{"formula": "La2NiIn10", "sg": "I4/mmm", "case": "neutral indium-on-lanthanum antisite (In_{La}), 26-atom cell", "xc": "optPBE-vdW", "remark": "doubtful", "density of electronic states g(E) within roughly 0.4 eV on either side of the Fermi level [states/eV per atom]": 0.412}
{"formula": "L21 ScPd2Al", "case": "gallium replacing aluminum (Ga_{Al}), 1 in 8", "xc": "r2SCAN", "substitutional energy [eV]": 0.3}
{"formula": "Sr2AgO2Br", "sg": "R-3m", "case": "lead replacing silver (Pb_{Ag}), 1 in 4", "xc": "LAK", "calculated largest spacing between adjacent energy levels near the Fermi level [eV]": 1.310, "calculated highest occupied to lowest unoccupied eigenvalue gap [eV]": 0.616}
{"formula": "TiCoPdGa", "sg": "I-4m2", "case": "zinc replacing gallium (Zn_{Ga}), 1 in 8", "xc": "HSE06", "substitutional energy [eV]": 0.5}
{"formula": "Mg4AlSn", "sg": "P4/mmm", "xc": "optB88-vdW", "density of electronic states g(E) within roughly 0.4 eV on either side of the Fermi level [states/eV per atom]": 0.351}
{"formula": "AgCu7", "sg": "Cmmm", "case": "neutral silver-on-copper antisite (Ag_{Cu}) (site 2 of 3), 32-atom cell", "xc": "r²SCAN+SOC", "density of electronic states g(E) within roughly 0.4 eV on either side of the Fermi level [states/eV per atom]": 0.277}
{"formula": "CuGaGe", "sg": "F-43m", "case": "aluminum replacing gallium (Al_{Ga}), 1 in 8", "xc": "HISS", "density of electronic states g(E) within roughly 0.4 eV on either side of the Fermi level [states/eV per atom]": 0.275}
{"formula": "Ba2AgZn7", "sg": "P-4m2", "case": "aluminum replacing zinc (Al_{Zn}) (site 3 of 5), 1 in 28", "xc": "MACE-MPA-0 (machine-learned potential)", "substitutional energy [eV]": -0.1}
{"formula": "SnPbHgO2Cl2", "sg": "Cm", "xc": "MACE-MPA-0 (machine-learned potential)", "Hill-averaged shear modulus GH [GPa]": 10.31, "Young's modulus (Voigt–Reuss–Hill average) [GPa]": 26.98, "ω_max(Γ) of the simulation cell [cm⁻¹]": 498.1, "isotropic Poisson ratio (VRH)": 0.308, "polycrystalline longitudinal elastic wave velocity vl [km/s]": 2.382, "polycrystalline shear wave velocity [km/s]": 1.254}
{"formula": "ordered In0.5Ga0.5Se", "sg": "Pmm2", "xc": "rVV10", "remark": "doubtful: the gap is so narrow that the bands may be crossed or inverted", "calculated smallest direct gap [eV]": 0.036}
{"formula": "SrLaAgSe3", "sg": "Cmcm", "case": "neutral hydrogen at an interstitial site (H_{i}), 36-atom cell, from the pure elements", "xc": "rVV10", "remark": "doubtful: it includes the strain energy of another functional's geometry", "formation enthalpy [eV]": 1.8}
{"formula": "MnCu2Al Heusler alloy", "sg": "Fm-3m", "case": "neutral Al-on-Cu antisite, 32-atom cell, from the pure elements", "xc": "PBEsol", "formation enthalpy [eV]": 0.3}